Simulation summary

SrPdO3 (C2/m) was studied in MACE-MPA-0 (machine-learned potential), where its VRH shear modulus G equals 31.28 GPa, its E_VRH equals 83.71 GPa, its ν_VRH equals 0.338, its polycrystalline longitudinal elastic wave velocity v_l equals 4.734 km s⁻¹, its transverse sound velocity v_t of the polycrystalline aggregate equals 2.341 km s⁻¹ and its Θ_D (elastic) equals 323.9 K.
Ti₂WZrSi₄ (Pm, no. 6) was studied in AM05, where its E_form equals -0.70 eV per atom.
AlB₂AsPSb (Cm, no. 8) was studied in HSE06, where its volumetric mass density equals 4.403 g cm⁻³, its average nearest-neighbor distance equals 2.144 Å, its a-axis length equals 19.22 Å, its unit-cell edge length b equals 3.639 Å, its lattice parameter c equals 6.307 Å and its lattice angle β of the conventional cell equals 109.1 °.
GaPtSc (P6̄m2, no. 187) was studied in HSE06, where its mean atomic volume equals 17.4 Å³/atom.
Al₂CuHf (P4/mmm, no. 123) was studied in PBEsol, where its electronic density of states near the Fermi level (within about 0.2 eV) equals 0.361 states/eV per atom, its average band velocity magnitude at E_F equals 6.140 10⁵ m/s, its VRH shear modulus G equals 79.47 GPa, its E_VRH equals 196.5 GPa, its elastic stiffness c11 equals 208.4 GPa and its elastic stiffness c12 equals 86.81 GPa.
Pb₂SrF₆ (Immm, no. 71) was studied in r2SCAN+rVV10, where its average electron effective mass equals 0.76 mₑ.
rock-salt MgSe (uniaxial [111] strain of -3%) was studied in r2SCAN, where its E_strain equals 6.892 meV per atom and its σ (uniaxial, tension positive) equals -3.558 GPa.
AuAgCl6 (R-3) (-1.5% biaxial strain in the (0001) plane) was studied in PBEsol, where its mean atomic volume equals 23.2 Å³/atom.